First-principles data

Al3O6V (space group R-3)
functional: r²SCAN+U
shear modulus G: 137 GPa
elastic modulus: 346 GPa